Relaxed structures from a DFT study of these cases:
- H2 adsorbed on TiN(111), with a full layer of O in the places of the next N, and H on one O in three, carrying the product of O-H* + MoO2Br2 → O-MoO2Br* + HBr
- the reaction MoO2Br* + H2 → MoHOBr(OH)* on TiN(111), with a full layer of O in the places of the next N, and H on one O in three, carrying the product of O-H* + MoO2Br2 → O-MoO2Br* + HBr
- the reaction MoO2Br* + H2 → MoHO2* + HBr on TiN(111), with a full layer of O in the places of the next N, and H on one O in three, carrying the product of O-H* + MoO2Br2 → O-MoO2Br* + HBr

They can include metastable forms and reference structures, such as a clean host or a free molecule. Learned potentials proposed many of the starting structures, and made any amorphous part.

A slab (BrH5MoN36O26Ti48), relaxed in r2SCAN+rVV10 with the first 48 atoms held:
117
Lattice="10.3475 0 0 -5.1737 8.9612 0 0 0 27.5" pbc="T T F"
O 1.725 0 6
O 6.898 0 6
O -0.862 1.494 6
O 4.311 1.494 6
O 1.725 2.987 6
O 6.898 2.987 6
O -0.862 4.481 6
O 4.311 4.481 6
O -3.449 5.974 6
O 1.725 5.974 6
O -0.862 7.468 6
O 4.312 7.468 6
Ti 3.449 0 6.95
Ti 8.623 0 6.95
Ti 0.862 1.494 6.95
Ti 6.036 1.494 6.95
Ti -1.725 2.987 6.95
Ti 3.449 2.987 6.95
Ti 0.862 4.481 6.95
Ti 6.036 4.481 6.95
Ti -1.725 5.974 6.95
Ti 3.449 5.974 6.95
Ti -4.311 7.468 6.95
Ti 0.862 7.468 6.95
N 0 0 8.169
N 5.174 0 8.169
N 2.587 1.494 8.169
N 7.761 1.494 8.169
N 0 2.987 8.169
N 5.174 2.987 8.169
N -2.587 4.481 8.169
N 2.587 4.481 8.169
N 0 5.974 8.169
N 5.174 5.974 8.169
N -2.587 7.468 8.169
N 2.587 7.468 8.169
Ti 1.725 0 9.389
Ti 6.898 0 9.389
Ti -0.862 1.494 9.389
Ti 4.311 1.494 9.389
Ti 1.725 2.987 9.389
Ti 6.898 2.987 9.389
Ti -0.862 4.481 9.389
Ti 4.311 4.481 9.389
Ti -3.449 5.974 9.389
Ti 1.725 5.974 9.389
Ti -0.862 7.468 9.389
Ti 4.312 7.468 9.389
N 8.626 0 10.609
N 0.865 1.496 10.61
N 6.033 1.492 10.607
N -1.72 2.989 10.608
N 3.45 2.985 10.615
N 0.867 4.484 10.61
N 6.03 4.472 10.608
N -1.725 5.976 10.608
N 3.45 5.976 10.616
N 0.867 7.471 10.612
N 6.036 7.465 10.613
N -1.727 8.955 10.616
Ti 5.172 0.009 11.841
Ti 2.584 1.488 11.845
Ti 7.753 1.495 11.804
Ti 0.02 2.995 11.824
Ti 5.174 2.973 11.841
Ti 2.589 4.477 11.829
Ti 7.749 4.491 11.821
Ti 0 5.985 11.807
Ti 5.19 5.959 11.84
Ti -2.591 7.45 11.838
Ti 2.595 7.483 11.841
Ti -5.162 8.957 11.813
N 9.49 1.474 13.037
N 6.878 2.986 13.039
N -0.845 4.481 13.027
N 1.725 0 13.073
N 4.318 1.508 13.068
N 1.708 2.983 13.074
N 4.307 4.485 13.074
N -3.44 5.99 13.064
N 1.719 5.966 13.071
N -0.857 7.469 13.07
N 4.302 7.459 13.06
N 1.733 8.95 13.062
Ti 6.065 1.431 14.232
Ti 8.589 2.981 14.17
Ti 6.063 4.541 14.226
Ti -1.699 5.911 14.228
Ti 5.965 7.482 14.242
Ti 3.49 0.07 14.254
Ti 0.859 1.494 14.324
Ti 3.386 2.982 14.258
Ti 0.856 4.466 14.317
Ti 3.456 5.958 14.339
Ti 0.845 7.441 14.329
Ti 3.443 8.959 14.314
O 10.341 0.01 15.238
O 2.578 4.486 15.249
O -0.003 5.968 15.237
O 5.171 5.971 15.245
O 2.586 7.462 15.232
O 0.004 8.949 15.246
O 2.571 1.485 15.254
O 7.822 1.491 15.335
O -0.086 2.982 15.302
O 5.183 2.985 15.347
O -2.543 4.486 15.337
O -2.581 7.465 15.375
H 5.413 2.979 16.304
H -2.558 7.426 16.339
Mo 8.379 3.037 16.836
O 6.79 2.965 17.396
O -1.11 4.484 17.693
Br -0.77 1.422 18.236
H -0.603 4.319 18.498
H 0.522 3.763 20.299
H 0.615 4.495 20.392

A slab (BrH5MoN36O26Ti48), relaxed in r2SCAN+rVV10 with the first 48 atoms held:
117
Lattice="10.3475 0 0 -5.1737 8.9612 0 0 0 27.5" pbc="T T F"
O 1.725 0 6
O 6.898 0 6
O -0.862 1.494 6
O 4.311 1.494 6
O 1.725 2.987 6
O 6.898 2.987 6
O -0.862 4.481 6
O 4.311 4.481 6
O -3.449 5.974 6
O 1.725 5.974 6
O -0.862 7.468 6
O 4.312 7.468 6
Ti 3.449 0 6.95
Ti 8.623 0 6.95
Ti 0.862 1.494 6.95
Ti 6.036 1.494 6.95
Ti -1.725 2.987 6.95
Ti 3.449 2.987 6.95
Ti 0.862 4.481 6.95
Ti 6.036 4.481 6.95
Ti -1.725 5.974 6.95
Ti 3.449 5.974 6.95
Ti -4.311 7.468 6.95
Ti 0.862 7.468 6.95
N 0 0 8.169
N 5.174 0 8.169
N 2.587 1.494 8.169
N 7.761 1.494 8.169
N 0 2.987 8.169
N 5.174 2.987 8.169
N -2.587 4.481 8.169
N 2.587 4.481 8.169
N 0 5.974 8.169
N 5.174 5.974 8.169
N -2.587 7.468 8.169
N 2.587 7.468 8.169
Ti 1.725 0 9.389
Ti 6.898 0 9.389
Ti -0.862 1.494 9.389
Ti 4.311 1.494 9.389
Ti 1.725 2.987 9.389
Ti 6.898 2.987 9.389
Ti -0.862 4.481 9.389
Ti 4.311 4.481 9.389
Ti -3.449 5.974 9.389
Ti 1.725 5.974 9.389
Ti -0.862 7.468 9.389
Ti 4.312 7.468 9.389
N 0.865 1.496 10.609
N 6.032 1.491 10.608
N -1.721 2.987 10.608
N 3.449 2.986 10.616
N 0.868 4.485 10.61
N 6.029 4.473 10.608
N -1.725 5.977 10.607
N 3.45 5.977 10.616
N 0.867 7.471 10.613
N 6.036 7.465 10.614
N -1.728 8.957 10.617
N 3.451 8.96 10.61
Ti 5.171 0.005 11.846
Ti 2.583 1.49 11.846
Ti 7.75 1.493 11.807
Ti 0.02 2.993 11.823
Ti 5.173 2.971 11.838
Ti 2.589 4.478 11.832
Ti 7.748 4.492 11.819
Ti -0.003 5.985 11.809
Ti 5.187 5.959 11.84
Ti -2.588 7.449 11.838
Ti 2.593 7.479 11.847
Ti -5.163 8.959 11.813
N 9.493 1.471 13.035
N 6.875 2.985 13.037
N -0.844 4.485 13.019
N 1.725 0.001 13.073
N 4.321 1.509 13.073
N 1.711 2.98 13.073
N 4.309 4.485 13.077
N -3.443 5.991 13.062
N 1.72 5.967 13.075
N -0.856 7.469 13.072
N 4.3 7.459 13.063
N 1.732 8.95 13.066
Ti 8.599 2.981 14.146
Ti 6.073 1.429 14.247
Ti 6.069 4.538 14.226
Ti -1.697 5.917 14.215
Ti 5.963 7.483 14.24
Ti 8.616 0.004 14.314
Ti 3.49 0.069 14.254
Ti 0.86 1.499 14.328
Ti 3.387 2.984 14.262
Ti 0.867 4.47 14.293
Ti 0.846 7.445 14.322
Ti 3.456 5.964 14.353
O -0.006 0.013 15.236
O 5.176 5.97 15.246
O 2.587 7.461 15.239
O 2.572 1.485 15.254
O 7.808 1.515 15.337
O -0.088 2.988 15.303
O -2.532 4.471 15.32
O 2.581 4.487 15.252
O -0.016 5.951 15.275
O 0 8.95 15.251
O 5.195 2.987 15.361
O -2.587 7.466 15.376
H 5.408 2.995 16.317
H -2.596 7.461 16.341
Mo 8.452 3.066 16.832
H -0.56 5.132 17.03
O 6.878 3.046 17.435
O -0.966 4.483 17.635
Br 9.555 1.362 18.18
H 7.428 3.83 20.45
H 8.027 3.399 20.528

A slab (BrH5MoN36O26Ti48, net moment 0.8 μB), relaxed in r2SCAN+rVV10 with the first 48 atoms held:
117
Lattice="10.3475 0 0 -5.1737 8.9612 0 0 0 27.5" pbc="T T F"
O 1.725 0 6
O 6.898 0 6
O -0.862 1.494 6
O 4.311 1.494 6
O 1.725 2.987 6
O 6.898 2.987 6
O -0.862 4.481 6
O 4.311 4.481 6
O -3.449 5.974 6
O 1.725 5.974 6
O -0.862 7.468 6
O 4.312 7.468 6
Ti 3.449 0 6.95
Ti 8.623 0 6.95
Ti 0.862 1.494 6.95
Ti 6.036 1.494 6.95
Ti -1.725 2.987 6.95
Ti 3.449 2.987 6.95
Ti 0.862 4.481 6.95
Ti 6.036 4.481 6.95
Ti -1.725 5.974 6.95
Ti 3.449 5.974 6.95
Ti -4.311 7.468 6.95
Ti 0.862 7.468 6.95
N 0 0 8.169
N 5.174 0 8.169
N 2.587 1.494 8.169
N 7.761 1.494 8.169
N 0 2.987 8.169
N 5.174 2.987 8.169
N -2.587 4.481 8.169
N 2.587 4.481 8.169
N 0 5.974 8.169
N 5.174 5.974 8.169
N -2.587 7.468 8.169
N 2.587 7.468 8.169
Ti 1.725 0 9.389
Ti 6.898 0 9.389
Ti -0.862 1.494 9.389
Ti 4.311 1.494 9.389
Ti 1.725 2.987 9.389
Ti 6.898 2.987 9.389
Ti -0.862 4.481 9.389
Ti 4.311 4.481 9.389
Ti -3.449 5.974 9.389
Ti 1.725 5.974 9.389
Ti -0.862 7.468 9.389
Ti 4.312 7.468 9.389
N 0.866 1.494 10.606
N 6.029 1.49 10.608
N -1.721 2.987 10.602
N 3.449 2.986 10.617
N 0.869 4.486 10.608
N 6.027 4.474 10.608
N -1.725 5.977 10.607
N 3.449 5.979 10.618
N 0.866 7.468 10.616
N 6.035 7.468 10.617
N -1.728 8.955 10.62
N 3.451 8.959 10.61
Ti 0.003 0.004 11.828
Ti 5.172 0.006 11.85
Ti 2.582 1.487 11.844
Ti 7.747 1.494 11.803
Ti 0.017 2.993 11.821
Ti 5.175 2.971 11.842
Ti 2.588 4.481 11.831
Ti 7.746 4.49 11.817
Ti -0.007 5.979 11.823
Ti 5.187 5.96 11.843
Ti -2.587 7.447 11.839
Ti 2.592 7.484 11.851
N 9.496 1.462 13.033
N 6.871 2.985 13.035
N -0.838 4.493 13.015
N 1.726 -0.001 13.077
N 4.32 1.508 13.075
N 1.709 2.979 13.072
N 4.308 4.484 13.078
N -3.444 5.99 13.064
N 1.719 5.97 13.079
N -0.858 7.468 13.078
N 4.297 7.46 13.069
N 1.731 8.952 13.07
Ti -1.72 2.981 14.08
Ti 6.07 4.533 14.23
Ti -1.701 5.914 14.221
Ti 5.961 7.481 14.248
Ti 8.615 0 14.32
Ti 3.489 0.066 14.258
Ti 6.074 1.437 14.251
Ti 0.858 1.502 14.34
Ti 3.382 2.986 14.26
Ti 0.863 4.465 14.305
Ti 3.454 5.967 14.35
Ti 0.843 7.445 14.333
O -0.003 0.012 15.243
O 5.178 5.963 15.25
O 2.584 7.468 15.246
O 2.57 1.485 15.255
O 7.809 1.583 15.346
O -0.098 2.984 15.275
O -2.53 4.408 15.321
O 2.579 4.487 15.253
O -0.019 5.954 15.279
O 0.003 8.957 15.255
O 5.182 2.989 15.367
O -2.587 7.456 15.377
H 5.34 3.012 16.332
H -2.614 7.416 16.344
Mo 8.298 3.035 16.916
H -0.676 5.096 17.054
O 6.758 3.11 17.582
O -0.996 4.411 17.666
H -3.526 6.628 17.998
H -2.868 6.288 18.094
Br 9.413 1.298 18.211

A slab (BrH3MoN36O26Ti48), relaxed in r2SCAN+rVV10 with the first 48 atoms held:
115
Lattice="10.3475 0 0 -5.1737 8.9612 0 0 0 27.5" pbc="T T F"
O 1.725 0 6
O 6.898 0 6
O -0.862 1.494 6
O 4.311 1.494 6
O 1.725 2.987 6
O 6.898 2.987 6
O -0.862 4.481 6
O 4.311 4.481 6
O -3.449 5.974 6
O 1.725 5.974 6
O -0.862 7.468 6
O 4.312 7.468 6
Ti 3.449 0 6.95
Ti 8.623 0 6.95
Ti 0.862 1.494 6.95
Ti 6.036 1.494 6.95
Ti -1.725 2.987 6.95
Ti 3.449 2.987 6.95
Ti 0.862 4.481 6.95
Ti 6.036 4.481 6.95
Ti -1.725 5.974 6.95
Ti 3.449 5.974 6.95
Ti -4.311 7.468 6.95
Ti 0.862 7.468 6.95
N 0 0 8.169
N 5.174 0 8.169
N 2.587 1.494 8.169
N 7.761 1.494 8.169
N 0 2.987 8.169
N 5.174 2.987 8.169
N -2.587 4.481 8.169
N 2.587 4.481 8.169
N 0 5.974 8.169
N 5.174 5.974 8.169
N -2.587 7.468 8.169
N 2.587 7.468 8.169
Ti 1.725 0 9.389
Ti 6.898 0 9.389
Ti -0.862 1.494 9.389
Ti 4.311 1.494 9.389
Ti 1.725 2.987 9.389
Ti 6.898 2.987 9.389
Ti -0.862 4.481 9.389
Ti 4.311 4.481 9.389
Ti -3.449 5.974 9.389
Ti 1.725 5.974 9.389
Ti -0.862 7.468 9.389
Ti 4.312 7.468 9.389
N 3.447 0.004 10.61
N 0.857 1.502 10.61
N 6.037 1.491 10.61
N -1.727 2.989 10.611
N 3.449 2.989 10.614
N 0.855 4.48 10.615
N 6.036 4.48 10.614
N -1.727 5.982 10.61
N 3.451 5.971 10.61
N -4.307 7.473 10.614
N 0.864 7.465 10.609
N 3.448 8.958 10.608
Ti -0.006 0.014 11.837
Ti 2.569 1.495 11.823
Ti 7.765 1.497 11.816
Ti -0.017 2.991 11.845
Ti 5.177 2.981 11.821
Ti -2.576 4.497 11.825
Ti 2.572 4.481 11.826
Ti -0.011 5.981 11.847
Ti 5.179 5.984 11.821
Ti -2.577 7.482 11.84
Ti 2.592 7.461 11.835
Ti -0.009 8.957 11.813
N 6.892 0.012 13.043
N 4.303 1.509 13.042
N 6.885 3 13.045
N -0.863 1.497 13.071
N 1.724 2.986 13.075
N -0.861 4.455 13.075
N 4.304 4.492 13.063
N -3.446 5.971 13.07
N 1.739 5.97 13.054
N -0.869 7.468 13.071
N 4.303 7.456 13.051
N -3.427 8.948 13.067
Ti 3.509 0.05 14.242
Ti 8.55 2.964 14.243
Ti 0.857 7.428 14.224
Ti 5.966 7.463 14.239
Ti 3.496 8.948 14.245
Ti 0.915 1.427 14.252
Ti 6.025 1.496 14.264
Ti 3.437 2.997 14.325
Ti 0.894 4.54 14.259
Ti 6.029 4.489 14.325
Ti -1.692 5.894 14.256
Ti 3.431 6.005 14.336
O 0.015 0.001 15.231
O 2.602 1.5 15.247
O 5.162 3.005 15.211
O 2.592 4.482 15.248
O 5.175 5.971 15.243
O 2.565 7.516 15.246
O 7.742 4.472 15.25
O -0.007 5.98 15.266
O 7.731 1.445 15.354
O -0.007 2.97 15.385
O -2.59 7.467 15.381
O 0.052 8.942 15.368
H -0.051 2.898 16.35
H -2.635 7.48 16.345
Mo 6.54 0.609 16.886
H 0.403 7.278 17.167
O 5.681 1.765 17.697
O 0.927 7.906 17.683
Br 8.671 0.653 18.151

A slab (BrH3MoN36O26Ti48, net moment 0.8 μB), relaxed in r2SCAN+rVV10 with the first 48 atoms held:
115
Lattice="10.3475 0 0 -5.1737 8.9612 0 0 0 27.5" pbc="T T F"
O 1.725 0 6
O 6.898 0 6
O -0.862 1.494 6
O 4.311 1.494 6
O 1.725 2.987 6
O 6.898 2.987 6
O -0.862 4.481 6
O 4.311 4.481 6
O -3.449 5.974 6
O 1.725 5.974 6
O -0.862 7.468 6
O 4.312 7.468 6
Ti 3.449 0 6.95
Ti 8.623 0 6.95
Ti 0.862 1.494 6.95
Ti 6.036 1.494 6.95
Ti -1.725 2.987 6.95
Ti 3.449 2.987 6.95
Ti 0.862 4.481 6.95
Ti 6.036 4.481 6.95
Ti -1.725 5.974 6.95
Ti 3.449 5.974 6.95
Ti -4.311 7.468 6.95
Ti 0.862 7.468 6.95
N 0 0 8.169
N 5.174 0 8.169
N 2.587 1.494 8.169
N 7.761 1.494 8.169
N 0 2.987 8.169
N 5.174 2.987 8.169
N -2.587 4.481 8.169
N 2.587 4.481 8.169
N 0 5.974 8.169
N 5.174 5.974 8.169
N -2.587 7.468 8.169
N 2.587 7.468 8.169
Ti 1.725 0 9.389
Ti 6.898 0 9.389
Ti -0.862 1.494 9.389
Ti 4.311 1.494 9.389
Ti 1.725 2.987 9.389
Ti 6.898 2.987 9.389
Ti -0.862 4.481 9.389
Ti 4.311 4.481 9.389
Ti -3.449 5.974 9.389
Ti 1.725 5.974 9.389
Ti -0.862 7.468 9.389
Ti 4.312 7.468 9.389
N 3.446 0.002 10.609
N 0.861 1.502 10.614
N 6.037 1.49 10.606
N -1.725 2.988 10.611
N 3.448 2.989 10.612
N 0.857 4.479 10.617
N 6.036 4.48 10.612
N -1.729 5.978 10.614
N 3.451 5.971 10.612
N -4.307 7.472 10.616
N 0.864 7.461 10.608
N 3.451 8.957 10.607
Ti -0.005 0.013 11.838
Ti 2.583 1.493 11.84
Ti 7.768 1.495 11.813
Ti -0.018 2.991 11.846
Ti 5.179 2.976 11.825
Ti -2.581 4.484 11.842
Ti 2.574 4.478 11.826
Ti -0.011 5.981 11.849
Ti 5.182 5.98 11.82
Ti -2.577 7.483 11.841
Ti 2.591 7.461 11.836
Ti -0.01 8.953 11.81
N 6.899 0.002 13.033
N 4.296 1.509 13.04
N 6.889 3.005 13.042
N -0.863 1.498 13.074
N 1.724 2.986 13.079
N -0.858 4.457 13.078
N 4.305 4.489 13.068
N -3.446 5.97 13.074
N 1.738 5.97 13.057
N -0.87 7.468 13.075
N 4.303 7.456 13.053
N -3.429 8.946 13.069
Ti 3.505 0.05 14.247
Ti 6.02 1.509 14.181
Ti 8.552 2.966 14.248
Ti 0.857 7.437 14.231
Ti 5.969 7.463 14.24
Ti 0.914 1.426 14.254
Ti 3.441 2.997 14.336
Ti 0.892 4.539 14.26
Ti 6.028 4.486 14.336
Ti -1.691 5.895 14.26
Ti 3.431 6.005 14.338
Ti 3.488 8.953 14.253
O 0.008 -0.001 15.232
O 5.17 2.992 15.213
O 5.175 5.969 15.245
O 2.601 1.5 15.254
O 2.593 4.481 15.251
O 7.743 4.472 15.257
O -0.003 5.987 15.27
O 2.568 7.512 15.251
O 5.276 0.01 15.366
O 7.679 1.417 15.356
O -0.011 2.967 15.392
O -2.586 7.469 15.388
H -0.05 2.898 16.356
H -2.634 7.479 16.352
Mo 6.577 0.549 16.969
H 0.415 7.226 17.169
O 0.948 7.828 17.708
O 5.705 1.701 17.774
Br 8.733 0.597 18.17

A slab (BrH3MoN36O26Ti48), relaxed in r2SCAN+rVV10 with the first 48 atoms held:
115
Lattice="10.3475 0 0 -5.1737 8.9612 0 0 0 27.5" pbc="T T F"
O 1.725 0 6
O 6.898 0 6
O -0.862 1.494 6
O 4.311 1.494 6
O 1.725 2.987 6
O 6.898 2.987 6
O -0.862 4.481 6
O 4.311 4.481 6
O -3.449 5.974 6
O 1.725 5.974 6
O -0.862 7.468 6
O 4.312 7.468 6
Ti 3.449 0 6.95
Ti 8.623 0 6.95
Ti 0.862 1.494 6.95
Ti 6.036 1.494 6.95
Ti -1.725 2.987 6.95
Ti 3.449 2.987 6.95
Ti 0.862 4.481 6.95
Ti 6.036 4.481 6.95
Ti -1.725 5.974 6.95
Ti 3.449 5.974 6.95
Ti -4.311 7.468 6.95
Ti 0.862 7.468 6.95
N 0 0 8.169
N 5.174 0 8.169
N 2.587 1.494 8.169
N 7.761 1.494 8.169
N 0 2.987 8.169
N 5.174 2.987 8.169
N -2.587 4.481 8.169
N 2.587 4.481 8.169
N 0 5.974 8.169
N 5.174 5.974 8.169
N -2.587 7.468 8.169
N 2.587 7.468 8.169
Ti 1.725 0 9.389
Ti 6.898 0 9.389
Ti -0.862 1.494 9.389
Ti 4.311 1.494 9.389
Ti 1.725 2.987 9.389
Ti 6.898 2.987 9.389
Ti -0.862 4.481 9.389
Ti 4.311 4.481 9.389
Ti -3.449 5.974 9.389
Ti 1.725 5.974 9.389
Ti -0.862 7.468 9.389
Ti 4.312 7.468 9.389
N 8.626 0 10.609
N 0.865 1.496 10.61
N 6.033 1.493 10.607
N -1.72 2.989 10.608
N 3.45 2.985 10.615
N 0.867 4.484 10.611
N 6.03 4.472 10.608
N -1.725 5.976 10.608
N 3.45 5.976 10.616
N 0.867 7.471 10.612
N 6.036 7.465 10.613
N -1.727 8.955 10.616
Ti 5.173 0.009 11.842
Ti 2.584 1.488 11.844
Ti 7.753 1.495 11.805
Ti 0.019 2.995 11.824
Ti 5.174 2.972 11.841
Ti 2.59 4.477 11.828
Ti 7.749 4.491 11.822
Ti 0 5.986 11.807
Ti 5.19 5.958 11.84
Ti -2.59 7.45 11.837
Ti 2.595 7.482 11.841
Ti -5.161 8.957 11.812
N 9.491 1.474 13.037
N 6.878 2.986 13.039
N -0.845 4.482 13.026
N 1.725 0 13.073
N 4.318 1.508 13.068
N 1.708 2.983 13.075
N 4.306 4.485 13.075
N -3.44 5.99 13.065
N 1.72 5.966 13.071
N -0.857 7.469 13.07
N 4.302 7.458 13.06
N 1.733 8.95 13.062
Ti 6.065 1.432 14.233
Ti 8.588 2.982 14.168
Ti 6.063 4.54 14.225
Ti -1.699 5.912 14.229
Ti 5.964 7.482 14.242
Ti 8.615 0.001 14.31
Ti 3.49 0.07 14.253
Ti 0.858 1.494 14.326
Ti 3.386 2.983 14.258
Ti 0.856 4.468 14.317
Ti 3.454 5.96 14.344
Ti 0.845 7.444 14.327
O -0.006 0.01 15.238
O -0.003 5.968 15.237
O 5.171 5.971 15.246
O 2.587 7.461 15.232
O 0.004 8.95 15.246
O 2.57 1.485 15.253
O 7.823 1.492 15.337
O -0.085 2.982 15.3
O 5.183 2.986 15.348
O -2.543 4.486 15.334
O 2.578 4.486 15.251
O -2.581 7.465 15.375
H 5.415 2.981 16.304
H -2.559 7.428 16.34
Mo 8.375 3.037 16.836
O 6.788 2.97 17.4
O -1.108 4.488 17.685
Br -0.763 1.436 18.238
H -0.586 4.314 18.478

A slab (BrH3MoN36O26Ti48, net moment 0.9 μB), relaxed in r2SCAN+rVV10 with the first 48 atoms held:
115
Lattice="10.3475 0 0 -5.1737 8.9612 0 0 0 27.5" pbc="T T F"
O 1.725 0 6
O 6.898 0 6
O -0.862 1.494 6
O 4.311 1.494 6
O 1.725 2.987 6
O 6.898 2.987 6
O -0.862 4.481 6
O 4.311 4.481 6
O -3.449 5.974 6
O 1.725 5.974 6
O -0.862 7.468 6
O 4.312 7.468 6
Ti 3.449 0 6.95
Ti 8.623 0 6.95
Ti 0.862 1.494 6.95
Ti 6.036 1.494 6.95
Ti -1.725 2.987 6.95
Ti 3.449 2.987 6.95
Ti 0.862 4.481 6.95
Ti 6.036 4.481 6.95
Ti -1.725 5.974 6.95
Ti 3.449 5.974 6.95
Ti -4.311 7.468 6.95
Ti 0.862 7.468 6.95
N 0 0 8.169
N 5.174 0 8.169
N 2.587 1.494 8.169
N 7.761 1.494 8.169
N 0 2.987 8.169
N 5.174 2.987 8.169
N -2.587 4.481 8.169
N 2.587 4.481 8.169
N 0 5.974 8.169
N 5.174 5.974 8.169
N -2.587 7.468 8.169
N 2.587 7.468 8.169
Ti 1.725 0 9.389
Ti 6.898 0 9.389
Ti -0.862 1.494 9.389
Ti 4.311 1.494 9.389
Ti 1.725 2.987 9.389
Ti 6.898 2.987 9.389
Ti -0.862 4.481 9.389
Ti 4.311 4.481 9.389
Ti -3.449 5.974 9.389
Ti 1.725 5.974 9.389
Ti -0.862 7.468 9.389
Ti 4.312 7.468 9.389
N 8.626 0.001 10.609
N 0.864 1.494 10.607
N 6.031 1.49 10.607
N -1.721 2.989 10.603
N 3.449 2.985 10.616
N 0.868 4.486 10.608
N 6.028 4.475 10.609
N -1.725 5.976 10.609
N 3.45 5.98 10.618
N -4.313 7.468 10.617
N 0.866 7.467 10.616
N -1.727 8.952 10.619
Ti 0.004 0.003 11.832
Ti 5.174 0.008 11.845
Ti 2.584 1.482 11.836
Ti 7.749 1.496 11.802
Ti 0.013 2.994 11.827
Ti 5.173 2.971 11.839
Ti 2.591 4.483 11.821
Ti 7.747 4.49 11.824
Ti -0.007 5.978 11.827
Ti 5.189 5.96 11.845
Ti -2.59 7.445 11.841
Ti 2.595 7.488 11.846
N 9.496 1.462 13.035
N 6.874 2.985 13.036
N -0.838 4.493 13.023
N 4.317 1.507 13.068
N 1.708 2.983 13.068
N 4.305 4.485 13.072
N -3.441 5.989 13.071
N 1.72 5.97 13.075
N -0.86 7.465 13.079
N 4.298 7.461 13.07
N -3.448 8.959 13.077
N 1.731 8.953 13.066
Ti -1.711 2.979 14.092
Ti 6.067 1.441 14.237
Ti 3.378 2.986 14.249
Ti 6.058 4.53 14.226
Ti -1.701 5.904 14.24
Ti 8.615 0.004 14.314
Ti 3.487 0.065 14.251
Ti 0.858 1.495 14.339
Ti 0.853 4.468 14.325
Ti 3.45 5.97 14.34
Ti 0.842 7.451 14.338
Ti 5.96 7.475 14.255
O -0.002 0.012 15.247
O 2.578 4.485 15.25
O 0 5.969 15.248
O 2.582 7.472 15.244
O 5.178 -0.001 15.252
O 2.571 1.486 15.253
O -0.071 2.983 15.263
O 7.787 4.381 15.343
O 5.172 5.96 15.252
O 7.799 1.591 15.354
O 5.161 2.985 15.356
O -2.582 7.454 15.386
H 5.289 2.987 16.326
H -2.556 7.43 16.35
Mo 8.128 3.027 16.948
O 6.594 3 17.632
O -1.269 4.475 17.715
Br 9.435 1.402 18.226
H -0.62 4.258 18.397

A slab (BrH5MoN36O26Ti48), relaxed in r2SCAN+rVV10 with the first 48 atoms held:
117
Lattice="10.3475 0 0 -5.1737 8.9612 0 0 0 27.5" pbc="T T F"
O 1.725 0 6
O 6.898 0 6
O -0.862 1.494 6
O 4.311 1.494 6
O 1.725 2.987 6
O 6.898 2.987 6
O -0.862 4.481 6
O 4.311 4.481 6
O -3.449 5.974 6
O 1.725 5.974 6
O -0.862 7.468 6
O 4.312 7.468 6
Ti 3.449 0 6.95
Ti 8.623 0 6.95
Ti 0.862 1.494 6.95
Ti 6.036 1.494 6.95
Ti -1.725 2.987 6.95
Ti 3.449 2.987 6.95
Ti 0.862 4.481 6.95
Ti 6.036 4.481 6.95
Ti -1.725 5.974 6.95
Ti 3.449 5.974 6.95
Ti -4.311 7.468 6.95
Ti 0.862 7.468 6.95
N 0 0 8.169
N 5.174 0 8.169
N 2.587 1.494 8.169
N 7.761 1.494 8.169
N 0 2.987 8.169
N 5.174 2.987 8.169
N -2.587 4.481 8.169
N 2.587 4.481 8.169
N 0 5.974 8.169
N 5.174 5.974 8.169
N -2.587 7.468 8.169
N 2.587 7.468 8.169
Ti 1.725 0 9.389
Ti 6.898 0 9.389
Ti -0.862 1.494 9.389
Ti 4.311 1.494 9.389
Ti 1.725 2.987 9.389
Ti 6.898 2.987 9.389
Ti -0.862 4.481 9.389
Ti 4.311 4.481 9.389
Ti -3.449 5.974 9.389
Ti 1.725 5.974 9.389
Ti -0.862 7.468 9.389
Ti 4.312 7.468 9.389
N 0.863 1.498 10.611
N 6.038 1.491 10.611
N -1.719 2.987 10.612
N 3.455 2.984 10.613
N 0.863 4.48 10.615
N 6.032 4.479 10.613
N -1.732 5.977 10.614
N 3.447 5.976 10.612
N 0.862 7.463 10.611
N 6.033 7.47 10.612
N -1.728 8.956 10.614
N 3.448 8.96 10.613
Ti -0.003 0.011 11.841
Ti 5.173 -0.001 11.831
Ti 2.585 1.492 11.842
Ti 7.761 1.503 11.816
Ti 0.002 2.989 11.849
Ti 5.187 2.971 11.838
Ti 2.593 4.468 11.824
Ti 7.756 4.474 11.846
Ti -0.017 5.975 11.825
Ti 5.174 5.972 11.835
Ti -2.602 7.467 11.837
Ti 2.58 7.47 11.847
N 4.31 1.507 13.056
N 9.481 1.49 13.069
N 1.708 2.984 13.07
N 6.884 2.989 13.057
N -0.853 4.476 13.054
N 4.308 4.481 13.073
N -3.439 5.986 13.07
N 1.728 5.979 13.063
N -0.858 7.468 13.075
N 4.302 7.454 13.054
N -3.439 8.947 13.071
N 1.725 8.951 13.051
Ti 6.027 1.445 14.194
Ti 8.593 3.017 14.191
Ti 0.901 4.538 14.249
Ti 3.485 8.914 14.244
Ti 3.495 0.061 14.251
Ti 0.904 1.427 14.261
Ti 3.372 2.998 14.259
Ti 6.071 4.543 14.253
Ti -1.693 5.898 14.255
Ti 3.457 5.977 14.336
Ti 0.848 7.468 14.336
Ti 5.967 7.473 14.253
O 2.574 7.467 15.239
O 5.186 0.001 15.266
O 10.339 0.011 15.266
O 2.592 1.491 15.256
O 2.592 4.487 15.255
O 7.757 4.461 15.261
O -0.003 5.981 15.255
O 5.17 5.967 15.258
O 7.736 1.489 15.435
O -0.001 2.991 15.364
O 5.169 2.984 15.363
O -2.585 7.465 15.387
H 5.26 2.93 16.335
H -0.126 2.967 16.335
H -2.582 7.463 16.351
Mo 7.761 1.629 17.343
O 6.33 2.437 17.787
O -1.207 2.541 17.754
Br 2.681 8.439 18.392
H 7.351 2.664 20.639
H 8.069 2.499 20.735
